First-principles data

DFT-r2SCAN run on AgGeLiO2 (Iba2, #45) finished: formation energy = -1.40 eV per atom
DFT-HSE06 run on MgTe2Zn (I-42d, #122) finished: formation energy = -0.82 eV per atom
r²SCAN+U run on CoNbF6 (Cmmm) finished: volume = 13.4 Å³ per atom
DFT-r2SCAN run on O5Rh2Zn (Cc, #9) finished: calculated band gap = 0.00 eV
DFT-r2SCAN run on MoN4Sc4 (P4mm, #99) finished: volume = 11.9 Å³ per atom
DFT-HSE06 run on BaFe3O6Rb (C222_1, #20) finished: calculated band gap = 4.30 eV
DFT-r2SCAN run on Mn2IrGa (I-4m2) finished: magnetisation μ0M in r2SCAN = 0.01 T
DFT-r2SCAN run on BaInN5Nb2 (P6_3/mmc, #194) finished: formation energy = -0.69 eV per atom